Computed values

Formula & Symmetry & Case & Theory & Result \\
\hline
Au$_{3}$Sb$_{2}$ & Ibam & (010) surface, 5.7-Å-thick slab & LDA & density of states within about 0.2 eV of the Fermi level 0.671 states/eV per atom \\
SrAg$_{2}$AlSe$_{4}$ & I222 & (001) surface, 7.8-Å-thick slab & SG4 & density of states within about 0.2 eV of the Fermi level 0.517 states/eV per atom \\
RuFeIrSi & F$\bar{4}$3m & (110) surface, 4.2-Å-thick slab & PBEsol & density of states within about 0.2 eV of the Fermi level 0.953 states/eV per atom; spin polarisation near the Fermi level 14.23 %; largest spin moment on one atom 3.034 μB \\
Cu$_{4}$As & I4/m & (110) surface, 12.3-Å-thick slab & r2SCAN+D3(BJ) & density of states within about 0.2 eV of the Fermi level 0.248 states/eV per atom \\